{"formula": "isolated Al adatom on Cl-terminated Si(100)-(2×1) (one Cl per dimer atom)", "xc": "r²SCAN+rVV10", "remark": "this method missed its lab check on metal adatoms; a lower site between the capping atoms may have been missed; may depend on the cell and k-mesh", "E_ads (vs. isolated atom, negative = bound) [eV]": -1.709}
{"formula": "amorphous phase of InGaZnO₄ (3 K/ps quench)", "case": "O atom (bonded to 2 In, 1 Ga and 1 Zn at 1.87 to 2.29 Å), defect-free, melt-quenched sample 8", "xc": "HSE06 on r²SCAN geometries", "remark": "such values missed their lab check; a learned potential made the glass", "¹⁷O QCC (C_Q) [MHz]": -2.26}
{"formula": "the gas-phase ion-pair formation e⁻ + Si(OH)2(OEt) → Si(OH)(OEt)⁺ + OH⁻ + e⁻", "xc": "ωB97M-V//ωB97X-D3(BJ)", "remark": "not checked against measurements", "reaction threshold energy from thermochemistry at 0 K [eV]": 10.20}
{"formula": "reaction Hf(N(CH3)2)* → Hf(CH3NCH2)* + H* on Hf/N-terminated HfN(100)", "xc": "optB88-vdW//rev-vdW-DF2", "remark": "this method puts whole depositions too far uphill; the program warned about an electronic state", "ΔE of reaction with adsorbates at infinite separation [eV]": -0.21}
{"formula": "F in place of one Si atom 4.5 Å below the Si-terminated CoSi2(111) surface", "case": "F relaxes off the site", "xc": "rev-vdW-DF2", "F height above the topmost atoms of the clean surface [Å]": -5.07, "F offset from the lattice site [Å]": 1.03, "nearest-neighbor F–Si distance [Å]": 1.79, "nearest-neighbor F–Co distance [Å]": 2.07, "Bader effective charge of F [e]": -0.85, "maximum host-atom displacement Δr_max [Å]": 0.27}
{"formula": "non-crystalline SiO₂ with 4.1 surface OH groups per square nanometer", "case": "reaction [C5H13O2Si]* + Ru(tmm)(CO)3 → [C5H13O2Si]Ru(tmm)(CO)2* + CO (Ru(tmm)(CO)3 = tricarbonyl(trimethylenemethane)ruthenium) at a full inhibitor layer of trimethoxy(propyl)silane (bound by Si(nPr)(OMe)3 + H* → SiC5H13O2* + CH4O; 2.8 per nm²), A = 1.45 nm² per cell", "xc": "r²SCAN+rVV10", "remark": "an unconfirmed saddle; one patch of a glass that a learned potential made; the slab has a lower form", "Ru–O distance between the reacting atoms in the transition state [Å]": 2.84, "Ru–C distance between the reacting atoms in the transition state [Å]": 2.89}
{"formula": "gas-phase dissociation Co(CO)(NO)(NCMe)⁺ → Co(CO)(NO)⁺ + MeCN", "case": "NCMe: acetonitrile", "xc": "ωB97M-V//ωB97X-D3(BJ)", "remark": "not checked against measurements; spin-contaminated", "ΔE_diss(0 K) [eV]": 2.05}
{"formula": "gas-phase reaction AlMe2(NiPr2) → AlMe2 + NiPr2", "xc": "a collision-limit estimate on CCSD(T)//PBE0-D3(BJ)", "remark": "not checked against measurements", "upper-limit estimate of log10(k∞ / s⁻¹) at T = 200 °C": -23.4, "upper-limit estimate of log10(k∞ / s⁻¹) at T = 300 °C": -15.8, "upper-limit estimate of log10(k∞ / s⁻¹) at T = 400 °C": -10.6}
{"formula": "gas-phase silylation Ni(tmeda)Cl2 + Si2H6 → Ni(tmeda)(SiH3)Cl + SiH3Cl", "case": "tmeda: tetramethylethylenediamine", "xc": "r²SCAN-D4//ωB97X-D3(BJ)", "remark": "not checked against measurements", "ΔrH(298 K) [kJ/mol]": 24.1}
{"formula": "Al₂Cu", "sg": "I4/mcm, no. 140", "case": "freestanding nanowire (growth direction [100], diameter 1.48 nm), 72 atoms/cell, cell formula Al₄₈Cu₂₄", "xc": "PBEsol on rescaled r²SCAN geometries", "remark": "this method missed its lab check on elements' work functions; partly reconstructed from the ideal cut", "work function [eV]": 4.29}
{"formula": "SiF2 adsorbed on Ni-terminated δ-Ni2Si(100) (axes b < a < c)", "xc": "RPBE//rev-vdW-DF2", "remark": "the same calculation in rev-vdW-DF2 missed its lab check", "surface binding energy of the adsorbate, Eb (negative if bound) [eV]": -1.76, "formation energy w.r.t. HF(g) + SiH₄(g) + H₂(g) [eV]": -2.65}
{"formula": "the gas-phase reaction BEtCl2 → BEtCl + Cl", "xc": "a collision-limit estimate on PBE0-D3(BJ)", "remark": "not checked against measurements", "upper-limit estimate of log10(k∞ / s⁻¹) at T = 200 °C": -38.1, "upper-limit estimate of log10(k∞ / s⁻¹) at T = 300 °C": -28.5, "upper-limit estimate of log10(k∞ / s⁻¹) at T = 400 °C": -21.7}
{"formula": "ZrCuSi", "sg": "Pnma", "case": "r2SCAN structure, axes b < a < c", "xc": "PBEsol + Boltzmann transport with a constant mean free path", "remark": "not checked against measurements", "three-axis average of the transverse orbital MR at a field-mean free path product of 100 T nm [%]": 1.6, "three-axis average of the transverse orbital MR at a field-mean free path product of 1000 T nm [%]": 44, "longitudinal orbital MR (three-axis average, field × mean free path = 100 T nm) [%]": 1.0, "longitudinal orbital MR (three-axis average, field × mean free path = 1000 T nm) [%]": 26}
{"formula": "the gas-phase protolysis MoO2Br2 + H2O2 → MoO2(OOH)Br + HBr", "xc": "ωB97X-D3(BJ)", "R_Mo–Br (reacting bond in reactant 1) [Å]": 2.38, "Mayer bond order of the reacting Mo-Br bond in the first reactant": 1.03, "Hirshfeld stockholder charge of the first reactant's molybdenum atom [e]": 0.83, "reacting H-O bond distance in reactant 2 [Å]": 0.97, "MBO(H–O) for the reacting bond in the second reactant": 0.98}
{"formula": "Al₈Mo₃", "sg": "C2/m, no. 12", "xc": "DFT (PBEsol)", "remark": "not checked against measurements; it has a gap in HSE06, so may be no metal", "xx component of the squared Drude plasma energy, along a [eV²]": 0.264, "(ħω_p,yy)² along b [eV²]": 0.177, "squared Drude plasma energy, zz [eV²]": 0.217}
{"formula": "BaHg", "sg": "Pm-3m, no. 221", "case": "r2SCAN-optimized geometry", "xc": "r²SCAN with spin–orbit coupling + Boltzmann transport with a constant relaxation time", "remark": "the same calculation in r2SCAN missed its lab check on Hall coefficients for a constant mean free path; the mean Hall coefficient's sign depends on the scattering that is assumed", "ordinary Hall effect (OHE) coefficient at 295 K (weak field, negative for electrons) [×10⁻¹⁰ m³/C]": -0.815}
{"formula": "amorphous In-Zn mixed oxide with a molar In-to-Zn ratio of 1:3", "case": "O atom (neighbours Zn at 1.84 Å (which has 3 O), Zn at 1.92 Å (4 O), Zn at 2.01 Å (4 O), Zn at 2.12 Å (5 O); 2.83 Å from the defect) at an O vacancy (charge +2; the missing O was bonded to 2 In and 1 Zn; nearest metals In at 2.3 Å, Zn at 2.3 Å, In at 2.7 Å, Zn at 2.8 Å and Zn at 2.9 Å), 1 eV broadening, energies calibrated against the measured ZnO peak", "xc": "LAK with a full core hole on r²SCAN geometries", "remark": "not checked against measurements; a learned potential made the glass", "absolute height of the 1st of 4 peaks in the oxygen K-edge absorption spectrum [Mb]": 0.97, "O K-edge absorption cross section at the 2nd of 4 peaks [Mb]": 0.84, "σ_abs at the 3rd of 4 O K-edge peaks [Mb]": 0.76, "σ_abs at the 4th of 4 O K-edge maxima [Mb]": 0.50}
{"formula": "clean Cu(111)", "case": "RuO4 adsorbed on a full inhibitor layer of acetic acid (bound by AcOH → C2H3O2* + ½ H2; 6.7 per nm²), A = 1.48 nm² per cell", "xc": "rev-vdW-DF2//r²SCAN+rVV10", "remark": "not checked against measurements; the adsorbed precursor is ionized, so this holds only at about one per cell", "molecular adsorption energy, E(surface + molecule) − E(surface) − E(molecule) [eV]": -0.73}
{"formula": "gaseous thd⁺", "case": "rearranged, cation of: the neutral radical of the 2,2,6,6-tetramethyl-3,5-heptanedionato ligand", "xc": "ωB97M-V//ωB97X-D3(BJ)", "ground state multiplicity M": 1}
{"formula": "rocksalt-structured AlN with 8.33% of its cation sites taken by Mg and 8.33% by Ti", "case": "0 GPa, Al₄₀Mg₄Ti₄N₄₈ quasirandom supercell, single configuration", "xc": "HSE06 on r²SCAN+rVV10 geometries", "remark": "this method missed its lab check", "calculated Eg (counting any defect levels) [eV]": 2.41}
{"formula": "P in place of one W atom 3.1 Å below the Si-terminated tetragonal WSi2(112) surface", "xc": "BEEF-vdW on rescaled rev-vdW-DF2 geometries", "remark": "the same calculation in rev-vdW-DF2 missed its lab check on pure metals; metastable, as a structure with a displaced host atom lies lower", "substitution energy E_sub with PH₃ gas minus 3/2 H₂ as the P reservoir and solid W as the W reservoir [eV]": 3.26, "seg. energy (ref. like site at depth 5.1 Å, negative favors this site) [eV]": -0.63}
{"formula": "single krypton atom on a pristine suspended graphene membrane", "xc": "rev-vdW-DF2 on r²SCAN+rVV10 geometries", "remark": "r2SCAN+rVV10 missed its lab check on the few such cases measured", "E_ads (physisorption, negative = bound) [eV]": -0.119}
{"formula": "BuSH adsorbed on bare Mo(110)", "case": "molecular adsorption, coverage 0.89 nm⁻²", "xc": "vdW-DF2", "remark": "the same calculation in r2SCAN+rVV10 missed its lab check; at best metastable, as a reacted form is lower in r2SCAN+rVV10", "adsorption energy, negative when adsorption is favourable [eV]": -1.15}
{"formula": "Si(CH₃)₃(N(C(CH₃)(NCH₃))(CH₃))/Ir(111)", "xc": "r²SCAN+rVV10//rev-vdW-DF2", "remark": "the same calculation in rev-vdW-DF2 missed its lab check", "surface binding energy of the adsorbate, Eb (negative if bound) [eV]": -2.45, "formation energy w.r.t. CH₄(g) + NH₃(g) + SiH₄(g) + H₂(g) [eV]": 3.14}